DFT results

| formula | case | theory | remark | d$_{int}$ (last cation plane of the film to first plane of the electrode) [Å] | buckling of the first electrode layer [Å] | Bader charge per unit area of the electrode half nearer the interface [e/nm²] | average Bader charge of the film's outermost O atoms [e] | signed distance from the film's outermost cation plane to its outermost oxygen atom (outward positive) [Å] |
|---|---|---|---|---|---|---|---|---|
| polar Pca2_1 Hf$_{0.5}$Zr$_{0.5}$O$_{2}$(111) slab between the (0001) faces of two ruthenium electrodes shorted together | 6 cation planes thick, ordered alloy, hcp Ru strained to fit the film, abrupt single-domain model, polarization counted from cubic fluorite, with Zn in place of all the outermost cations and 1 O removed for each outermost cation at its top interface, polarized away from the top interface, at the interface that the polarization points toward | r2SCAN+rVV10 | not checked against measurements | 2.85 | 0.17 | -0.46 | -1.28 | 0.83 |